{"compound": "Pb4PtIr3O13", "space_group": "R3m", "method": "DFT-r2SCAN", "volume [Å³ per atom]": 12.9}
{"compound": "cubic LiCu4In", "space_group": "F-43m", "method": "DFT-r2SCAN", "volume [Å³ per atom]": 13.9}
{"compound": "orthorhombic sodium disilicate (Na2Si2O5)", "space_group": "Aem2", "method": "DFT-r2SCAN", "density [g/cm³]": 2.38, "energy above competing phases [meV/atom]": 14, "cohesive energy [eV/atom]": 5.57, "lab value": "Na2Si2O5 (phase not stated): density = 2.496 g/cm³"}
{"compound": "NiTi11O24", "space_group": "Pmmm", "method": "DFT-r2SCAN", "volume [Å³ per atom]": 10.3}
{"compound": "TaMoBC", "space_group": "Cmcm", "system": "(010) surface", "method": "DFT-r2SCAN", "remark": "on (010), C next to Ta, H to C and Ta", "barrier to splitting gaseous CH4 in r2SCAN [eV]": 0.85, "barrier to splitting adsorbed CH4 in r2SCAN [eV]": 0.99, "transition-state energy for splitting CH4 in r2SCAN [eV]": 0.85}
{"compound": "cubic Mn3TiN4", "space_group": "Pm-3m", "system": "V_N (q = 0), N-rich limit", "method": "DFT-r2SCAN", "defect formation energy [eV]": 0.84}
{"compound": "W2NiP4", "space_group": "R-3m", "method": "DFT-r2SCAN", "net moment [μB per atom]": 0.00}
{"compound": "In2BiP", "space_group": "I-42d", "method": "r2SCAN+rVV10", "energy of formation [eV per atom]": -0.16}
{"compound": "trigonal MgB2C2", "space_group": "P-3m1", "method": "GW (G₀W₀@r2SCAN)", "calculated band gap [eV]": 3.15}
{"compound": "triclinic KCu7S4", "space_group": "P1", "method": "DFT-HSE06", "calculated least direct gap [eV]": 1.46}
{"compound": "orthorhombic ScInO3", "space_group": "Ibca", "method": "DFT-r2SCAN", "shear modulus [GPa]": 71, "Young's modulus [GPa]": 189}
{"compound": "rhombohedral SbB3O6", "space_group": "R3", "method": "r2SCAN+rVV10", "electron self-trapping energy [eV]": 1.67, "depth of the self-trapped electron's level [eV]": 3.93, "self-trapping energy of an electron on a metal or metalloid [eV]": 1.67}
{"compound": "ThCo3", "space_group": "R-3m", "method": "DFT-r2SCAN", "mean surface energy of the equilibrium shape [J/m²]": 1.56, "share of the equilibrium shape on its main form of face [%]": 22, "flatness of the equilibrium shape": 1.2, "elongation of the equilibrium shape": 1, "sphericity of the equilibrium shape": 0.95, "formation energy of a 5 nm particle [eV per atom]": 0.142}
{"compound": "trigonal lead dioxide (PbO2)", "space_group": "P-3m1", "method": "DFT-r2SCAN", "bulk modulus [GPa]": 48, "lab value": "PbO2 (III): bulk modulus = 223 GPa"}
{"compound": "Ba2PtGaO2", "space_group": "P4/nmm", "method": "DFT-r2SCAN", "bulk modulus [GPa]": 89}
{"compound": "triclinic Cd3Zn7Cl16", "space_group": "P-1", "method": "DD-r2SCANH with spin-orbit coupling", "excess of the least direct gap over the band gap by DD-r2SCANH [eV]": 0.06}